| Formula | Symmetry | Case | Functional | Result | experiment |
|---|---|---|---|---|---|
| Mg2Cd3S5 | R3m | +0.75% biaxial strain in the (0001) plane | DFT (PBEsol) | calculated smallest direct gap 1.580 eV | - |
| tetragonal Ca4AsSeSCl | I-4m2 | +1% [100] uniaxial strain | HLE17 | calculated smallest direct gap 1.947 eV | - |
| orthorhombic Al2GeO5 | Cmcm | - | DSH | calculated smallest direct gap 7.917 eV | - |
| trigonal BaTiP2S8 | P-3 | ε_biax = +4.5% in the (0001) plane, all other strains zero | DD-RSH-CAM | calculated smallest direct gap 1.972 eV | - |
| monoclinic IrBr3 | C2/m | - | HSE06 hybrid DFT | calculated smallest direct gap 2.838 eV | - |
| CaB2GeO6 | R-3 | - | HSE06 hybrid DFT | calculated smallest direct gap 6.966 eV | - |
| rhombohedral Al5P3Sb2 | R3m | using the Ga5P3Sb2 cell parameters | HSE06 hybrid DFT | calculated smallest direct gap 1.200 eV | - |
| hexagonal RbScO2 | P63/mmc | +2% [1-100] uniaxial strain | HSE06 hybrid DFT | calculated smallest direct gap 5.492 eV; energy relative to the unstrained cell 3.560 meV/atom; uniaxial stress, positive in tension 3.855 GPa | - |
| tetragonal CdHgZn2Te4 | P-4m2 | - | DFT-LDA | calculated smallest direct gap 0.188 eV | - |
| chalcopyrite ZnGeP2 | I-42d | - | HSE06 hybrid DFT | calculated smallest direct gap 2.060 eV | smallest direct gap 2.34 eV (chalcopyrite, 298 K, at Gamma) |
| trigonal CaBeZnTe3 | P3m1 | - | rSCAN | calculated smallest direct gap 1.974 eV | - |
| monoclinic ZnN2F2 | C2/m | 0.5 GPa | r2SCANh | calculated smallest direct gap 6.681 eV | - |